Simulation summary

- oxygen-deficient La-doped rutile TiO2 (4 Ti-site La and 2 O vacancies in 8 f.u.), lowest arrangement found, stress-free, space group Cc, the ideal rutile cell's axes a ≤ b, single domain at 0 K and fixed strain: LDA (remark: the same calculation in r2SCAN+rVV10 missed its lab check; the rutile cell is probably only metastable; the rutile cell is partly reconstructed; undoped rutile TiO2 comes out much too soft) dielectric constant along c between fields of ±1 MV/cm 23.6, ΔPc at 1 MV/cm (E ∥ c, stiffer sense) 2.00 μC/cm2, energy-storage density W at E = 1 MV/cm (E ∥ c, stiffer polarity) 1.00 J/cm³, electric polarisation induced by a 1 MV/cm field in the more polarisable sense of the c axis 2.01 μC/cm2, electrostatic energy density stored under a field of 1 MV/cm applied in the softer sense of the c axis 1.01 J/cm³